DFT results

KInI<sub>2</sub> (#160) | DFT-HSE06 | calculated E<sub>g</sub>: 3.0 eV
Hf<sub>2</sub>CO (#129) | DFT-PBEsol | volume per atom: 12 Å3/atom
Fr2KLaI6 (Fm-3m) | SCAN (remark: doubtful: it includes the strain energy of another functional's geometry) | E<sub>form</sub>: -1.9 eV/atom
ZrVSb (I4/mmm) | MS1 | E<sub>form</sub>: -0.6 eV/atom